Computed values

formula & system & method & remark & (+1/0) charge transition level above the a-InGaZnO$_4$ VBM [eV] & separation between the amorphous InGaZnO$_4$ conduction-band edge and the +1/0 trap level, E$_C$ − E$_t$ [eV] & (+1/0) charge transition level above the a-SiO$_2$ VBM [eV] & separation between the amorphous SiO$_2$ conduction-band edge and the +1/0 trap level, E$_C$ − E$_t$ [eV] \\
\hline
an O vacancy near the interface of amorphous SiO2 on amorphous InGaZnO4 (model 2) & 0.5 Å into the amorphous InGaZnO4 from interface 2, at a site bonded to 2 In + 1 Si & HSE06 & one site in one model; a metastable level; the glass itself may hold the carrier; this method missed its lab check & 1.79 & 0.83 & 2.53 & 4.95 \\